Computed values

compound  case  theory  remark  longitudinal wave velocity along the c axis at constant electric displacement [km/s]
wurtzite-type AlN with indium on 16.7% of the cation sites, segregated to every second (0001) plane  stress-free, Al40In8N48 cell  r2SCAN+rVV10  -  9.67
wurtzite GaN with Zn on 16.7% of the cation sites and Hf on 16.7% of the cation sites  (0001) film at +2% biaxial strain, one quasi-random Ga32Zn8Hf8N48 cell  DFT (LDA)  not checked against measurements  6.24
wz-Zn0.67Mg0.33O with In and compensating vacancies on 8.33% and 4.17% of the cation lattice sites, respectively  stress-free, one quasi-random Zn26Mg16In4O48 cell  DFT-HSE06  not checked against measurements  5.83
Mg-Hf co-doped wurtzite AlN with 16.7% Mg and 16.7% Hf on the cation sites  (0001) film at +3% biaxial strain, one quasi-random Al32Mg8Hf8N48 cell  DFT-PBEsol  not checked against measurements  6.99
wurtzite AlN with Ca on 25% of the cation sites and Hf on 25% of the cation sites  stress-free, one quasi-random Al24Ca12Hf12N48 cell  DFT-r2SCAN  -  6.22
wurtzite AlN with Zn on 16.7% of the cation sites and Zr on 16.7% of the cation sites  (0001) film at +2% biaxial strain, one quasi-random Al32Zn8Zr8N48 cell  DFT-r2SCAN  not checked against measurements  8.13
wurtzite AlN with Ca on 25% of the cation sites and Ta on 12.5% of the cation sites  stress-free, one quasi-random Al30Ca12Ta6N48 cell  DFT (LDA)  -  6.55
w-GaN:Lu with Lu at 8.33% of cation sites  (0001) film at -3% biaxial strain, one quasi-random Ga44Lu4N48 cell  DFT-PBEsol  not checked against measurements  7.56